| formula | case | theory | remark | ¹⁷O isotropic hfcc [MHz] | ¹⁷O hyperfine principal value (smallest in magnitude) [MHz] | intermediate-magnitude principal value of the ¹⁷O hyperfine tensor [MHz] | oxygen-17 principal hyperfine parameter A of largest magnitude [MHz] |
|---|---|---|---|---|---|---|---|
| amorphous Ga-Zn-O with Ga:Zn = 5:1 | O atom (neighbours Ga at 1.84 Å (which has 4 O), Ga at 1.91 Å (4 O), Zn at 2.15 Å (4 O); 1.6 Å from the defect) at an O vacancy (charge +1; the missing O was bonded to 3 Ga; nearest metals Ga at 1.6 Å, Ga at 2.0 Å, Ga at 2.1 Å, Zn at 3.1 Å and Ga at 3.1 Å) | r2SCAN | not checked against measurements; a learned potential made the glass; this form is never the stable one in HSE06 | -51.5 | -41.7 | -42.1 | -70.8 |
| amorphous In-Zn oxide (In:Zn = 1:2) | O atom (neighbours Zn at 1.96 Å (which has 4 O), Zn at 2.01 Å (4 O), In at 2.09 Å (4 O), In at 2.35 Å (5 O); 2.66 Å from the defect) at an O vacancy (charge +1; the missing O was bonded to 2 In and 2 Zn; nearest metals In at 2.0 Å, Zn at 2.1 Å, In at 2.2 Å, Zn at 2.9 Å and Zn at 3.5 Å) | HSE06 on r2SCAN geometries | not checked against measurements; a learned potential made the glass; it may ionize in a larger cell; this form is never the stable one in HSE06 | -56.5 | -49.0 | -49.2 | -71.2 |